Simulation summary

r2SCAN ΔSCF predicts that the nearest metal to an H on metal at an O vacancy holding one H (charge +1) in amorphous InGaZnO4 of low density (4.75 g/cm³) (remark: not checked against measurements; a learned potential made the glass; without the cell's charged background, about 0.2 eV higher per unit of positive charge; some sites include a lasting rearrangement of the glass) has a ΔEB(Ga 2p) relative to the Ga average in the defect-free film (mean of 12 sites where the atom is Ga) of 0.37 eV, a lower end of the range of Ga 2p binding-energy shifts ΔEb at 12 Ga sites (zero at the Ga mean of the film without defects) of -0.10 eV, a Ga 2p core-level shift (CLS) from the mean Ga 2p BE of the defect-free film, maximum across the 12 sites that are Ga of 0.93 eV, a ΔEB(In 3d) relative to the In average in the defect-free film (mean of 7 sites where the atom is In) of 0.25 eV, a lower end of the range of In 3d binding-energy shifts ΔEb at 7 In sites (zero at the In mean of the film without defects) of -0.06 eV and an In 3d core-level shift (CLS) from the mean In 3d BE of the defect-free film, maximum across the 7 sites that are In of 0.51 eV.